Calculated properties

α-cristobalite SiO2(101) with 4.9 single silanols per nm², band of the O-H stretch of hydrogen-bonded OH bonded to La and Si (one mode per cell) at the reacting site after the step La-O-H* + HfCl4 → La-O-HfCl3* + HCl (earlier: LaCp3 binds at O-H and loses Cp as CpH, then H2O replaces the grafted group's Cp with OH, releasing CpH (twice)), 1.6 nm² cell
functional: r2SCAN+rVV10
remark: not checked against measurements; the product may have lower forms
I$_{IR}$ per cell (E ⊥ surface): 440 km/mol

bond scission in adsorbed C$_2$H$_4$ to give 2 CH$_2$* on the Hf/N-terminated surface of HfN(100)
functional: harmonic transition-state theory on r2SCAN+rVV10//rev-vdW-DF2
remark: the same calculation in rev-vdW-DF2 missed its lab check on barriers
log10 of the forward rate constant in s⁻¹ at 200 °C: -3.8
log10 of the forward rate constant in s⁻¹ at 300 °C: -0.8
log10 of the forward rate constant in s⁻¹ at 400 °C: 1.3
base-10 logarithm of the per-site reverse rate constant in s⁻¹ at 300 °C and unit coverages: 3.5
log10 of the reaction probability per gas-surface collision at 300 °C: -4.3

amorphous 4:1:1 indium-gallium-zinc oxide, O atom (bonded to 1 In, 1 Ga and 1 Zn at 1.84 to 2.03 Å), quenched, defect-free, sample ID 6
functional: LAK on r2SCAN geometries
remark: such values missed their lab check; a learned potential made the glass
C_Q (e²qQ/h) of ¹⁷O: 3.99 MHz

Hf-doped GaN (P63mc, 2.78% of Ga sites substituted, 1.2×10²¹ cm⁻³), neutral dopants arranged periodically, fixed undoped r2SCAN cell, without spin-orbit interaction
functional: TASK on r2SCAN geometries
remark: the same calculation in HSE06 missed its lab check
Fermi energy measured from the top of the valence band: 4.323 eV
shift of the absorption edge to higher energy: 1.528 eV
electron optical mass: 0.451 m0
unscreened plasma frequency: 1.93 eV

Si$_3$N$_4$ film on the Si(001) substrate, N atom (bonded to 3 Si at 1.71 to 1.79 Å; 4.9 Å from the defect's centre; 0.2 Å into the amorphous Si3N4 from the interface) at interstitial H (charge -1; 0.8 Å into the Si from the interface) in a stack
functional: DFT-HSE06
remark: one small model of the interface
ground-state IAO charge of N: -1.10 e

a-In-Ga-O (cation ratio In:Ga = 2:1), O atom (bonded to 2 In and 1 Ga; 2.76 Å from the defect) at interstitial H (charge -1; as a hydroxyl; nearest metals In at 2.5 Å, Ga at 2.7 Å, In at 2.8 Å, In at 2.8 Å and Ga at 2.9 Å)
functional: LAK on r2SCAN geometries
remark: such values missed their lab check; a learned potential made the glass; it may ionize in a larger cell; metals trap two of the electrons, and in HSE06 such forms are almost never as stable as charge +1; includes a lasting rearrangement of the glass
C_Q (e²qQ/h) of ¹⁷O: 3.67 MHz

protolytic equilibrium [Mg(C$_6$H$_6$O$_7$)(H$_2$O)$_3$] ⇌ [Mg(C$_6$H$_5$O$_7$)(H$_2$O)$_3$]⁻ + H⁺ in aqueous medium, ligand, in any protonation state: citrate
functional: PBE0-D3(BJ)/SMD//B3LYP-D4 with 12 explicit outer waters
remark: the same calculation in ωB97M-V/SMD missed its lab check; the method's mean absolute error on like measurements is 2.2 log units
acid dissociation constant (pKa) at 25 °C: 1.0

the gas-phase ligand exchange Ga(C2H5)(CH3)2 + Al(CH3)3 → Ga(CH3)3 + Al(C2H5)(CH3)2
functional: collision-limit rate theory on r2SCAN-D4//ωB97X-D3(BJ)
remark: not checked against measurements; no saddle was found, and the real rate may be far lower
upper bound on log10 k$_{HPL}$ at 100 °C (k in cm³/molecule/s): -10.2
upper bound on log10 k$_{HPL}$ at 200 °C (k in cm³/molecule/s): -10.0
upper bound on log10 k$_{HPL}$ at 300 °C (k in cm³/molecule/s): -9.9
upper bound on log10 k$_{HPL}$ at 400 °C (k in cm³/molecule/s): -9.9

sinoite (Si$_2$N$_2$O), Co$_\text{i}$, in the lowest-energy configuration along its migration path
functional: DFT-PBEsol
remark: a rival form or path lies close; the supercell may bias an open shell's anisotropy; not checked against measurements
lowest principal value of the elastic dipole tensor for q = +1, E$_F$ = E$_{VBM}$ (positive = expansive): -9.1 eV
P$_2$ (principal elastic dipole components ordered P$_1$ ≤ P$_2$ ≤ P$_3$, positive = expansive), q = +1, E$_F$ = E$_{VBM}$: -7.8 eV
P$_1$ in the +1 charge state for E$_F$ = E$_v$ (elastic dipole principal values ordered P$_1$ ≥ P$_2$ ≥ P$_3$, positive for dilatation of the crystal): -4.5 eV

gas-phase reaction Rh(Me-amd)(CO)2 + NH3 → Rh(NH2)(CO)2 + HMe-amd, Me-amd: N,N'-dimethylacetamidinato
functional: transition-state theory on ωB97M-V//PBE0-D3(BJ)
remark: not checked against measurements; the saddle lies below the separated products; the reactants first form a complex; the barrier from the reactants' complex may be much higher
log10 of the reaction frequency per molecule (s⁻¹) in 100 Pa of co-reactant at 400 °C: -1.2

HBr at Al-terminated TiAl(110) (γ phase) precovered by 7.3 Br per nm², 1.37 nm² surface supercell
functional: rev-vdW-DF2
remark: the surface itself rearranges; an adsorbed state may be short-lived; the layer has a lower arrangement that the search missed; may include a further rebuilding of the surface
q$_{ads}$ (Bader): -0.12 e
work function shift upon adsorption: -0.22 eV
highest-frequency harmonic mode of the adsorbate: 1506 1/cm

amorphous InGaZnO4 with 6.9 OH per nm², band of the antisymmetric C-H stretch of CH3 bonded to C (6 modes per cell) at the reacting site before the step O-H* + O-SiH2(NHtBu)* → (O)2SiH2* + tBuNH2 (earlier: SiH2(NHtBu)2 binds at O-H and loses NHtBu as tBuNH2), 1.2 nm² cell
functional: DFT-PBEsol
remark: one small patch, and a learned potential made the glass
mean length of the bonds involved in the stretch: 1.104 Å